First-principles data

compound, symmetry, system, method, result
La2Rh, R-3m, ε_biax = -0.8% in the (0001) plane, MS2, density of states within about 0.2 eV of the Fermi energy 1.064 states/eV per atom; average Fermi velocity 3.390 10⁵ m/s
Y3Sc3AuSi2, P-62m, -, DFT (PBEsol), density of states within about 0.2 eV of the Fermi energy 1.672 states/eV per atom; shear modulus (VRH average) 31.12 GPa; aggregate Young's modulus Y (VRH) 82.67 GPa; elastic stiffness c11 111.6 GPa; elastic stiffness c12 67.68 GPa; elastic stiffness c13 66.33 GPa